| Crystal | Space group | Case | Functional | Remark | Result |
|---|---|---|---|---|---|
| oxygen interstitial close to the amorphous HfO2/amorphous InGa3Zn2O8 interface | - | 0.0 Å into the amorphous HfO2 from interface 2, bonded to 2 O at charge +2, bonded to 2 Hf + 1 In + 1 Zn at charge -2 | HSE | one site in one model; the defect moves or rebonds away from this site; its depth differs with its charge; this method missed its lab check; includes rebonding | vertical trap level ET − EV(a-InGa3Zn2O8) for charge +1 → 0 3.05 eV; relaxation energy after the vertical transition from charge +1 to 0 2.02 eV; offset ΔQ of the potential energy minima in the configuration coordinate diagram, +1/0 20.9 amu^½ Å |
| amorphous Ga-Zn-O with Ga:Zn = 1:2 | - | O atom (neighbours Ga at 1.83 Å (which has 4 O), Ga at 1.89 Å (4 O), Zn at 1.93 Å (4 O)), defect-free, quenched sample 3, 1 eV broadening, energy scale calibrated to ZnO's measured peak | r²SCAN with half a core hole | such values missed their lab check; a learned potential made the glass | photon energy at which the O K-edge absorption cross section first reaches 0.25 Mb 532.49 eV; E_centroid (O K-edge XAS, 528–548 eV) 539.30 eV; O K-edge XANES peak energy (peak 1 of 4) 535.0 eV; O K-edge NEXAFS peak energy (2nd peak out of 4) 537.0 eV; hν at O K-edge XAS peak 3 of 4 542.7 eV; O K-edge XAS peak position (4th of 4 peaks) 545.0 eV |
| fluorinated β-Ga2O3(010), with 2.9 terminal F and 8.7 bridging F per nm² | - | surface Ga atom (bonded to 3 F and 3 O; 1.5 Å below the adsorbate-free surface's top heavy atom) beside reacted HfCl4 (split into Cl3Hf (on F and Ga) and Cl (on Ga)), coverage 0.73 per nm² | r²SCAN ΔSCF on r²SCAN+rVV10 geometries | its lab check passed, but had no case like this; the surface is metastable, as it has a lower form; its calibration, in a metal, may not carry over; other products may be lower | BE(Ga 2p3/2) relative to E_vac of the surface prior to adsorption (single-line experimental calibration) 1124.39 eV |
| aluminum antimonide AlSb | No. 216 | sodium interstitial at an intrinsic-type stacking fault with (111) fault plane, charge +1 | PBEsol on rescaled r²SCAN geometries (VASP) | not checked against measurements; uncertain by about 0.005 eV from the potential step across the fault | minimum segregation energy over sites in the planar fault, for the side of the polar fault on which the defect has the lower energy, negative if bound to the fault -0.298 eV |
| AlSb (F-43m) with Be on 3.12% of the Al sites (5.4×10²⁰ cm⁻³) | - | periodic array of neutral dopants, at the undoped r2SCAN+rVV10 lattice, no spin-orbit coupling | r²SCAN | not checked against measurements | valence-band shift ΔEv relative to the undoped crystal, aligned at the host cores 0.071 eV; spectral weight retained by the valence band edge 99 %; Be character at the top of the valence band 0.6 %; ΔE_CBM (doped minus undoped, host cores aligned) 0.053 eV; fraction of spectral weight preserved at the conduction band edge 100 %; Be-projected weight of the conduction-band edge 0.6 % |
| alpha-quartz SiO2 | No. 154 | S incorporated on the O sublattice complexed with an interstitial H atom, net spin 1 μB at charge +2 and 0 μB at charge +1, in a metastable form at charge +1 | r²SCAN | the same atoms are lower as another defect; the pair isn't bound at some charges; one charge would lose its carrier to a band; from an extrapolated curve; such barriers missed their lab check, and real ones can be far lower | nonradiative hole capture barrier in the Marcus approximation, charge state +1 before capture 0.54 eV |
| breaking of the germanium–silicon bond of Ge(SiH3)3-SiH3, a cluster mimicking SiGe, by the F⁻ anion with the NH4⁺ cation in water | - | 3 further explicit waters, etchant at 1 mol/L, its parts already together, direct path with no adduct | ωB97M-V/SMD//B3LYP-D4 | this method missed its lab check | ΔE_elec of the reactant complex vs. separated reactants -25.5 kJ mol⁻¹; electronic energy of the first transition state relative to the separated reactants (Ge-F forms, Ge-O forms and Ge-Si breaks) 137.1 kJ/mol; electronic energy ΔE of the intermediate (scissile bond broken, incoming group attached to the center) with respect to the free reactants 127.7 kJ mol⁻¹; ΔE(TS2, H transfer) relative to separated reactants 154.0 kJ mol⁻¹; electronic energy of the post-reactive complex measured from the reactants at infinite separation 16.7 kJ mol⁻¹ |
| the reactant complex of the gas-phase protolysis Ti(CH3CH(CH3)O)4 + HCl → Ti(CH3CH(CH3)O)3Cl + CH3CH(CH3)OH | - | singlet | ωB97X-D3(BJ) | - | S − S(separated reactants) at 298 K and 1 bar -143.0 J/(mol K); sum of Hirshfeld charges on the atoms of the first reactant 0.10 e |